Calculated properties

the gas-phase silylation Pt(CH3)2(cod) + SiH4 → Pt(SiH3)(CH3)(cod) + CH4, cod: 1,5-cyclooctadiene by ωB97X-D3(BJ) -> length of the new platinum–silicon bond in the first reaction product 2.31 Å, Mayer's bond order for the new platinum-silicon bond in the first-listed product 0.96, Hirshfeld partial charge on the Pt atom of the first product 0.25 e, H-C distance (new bond, second product) 1.10 Å, BO_Mayer(H–C) of the new bond in product 2 1.00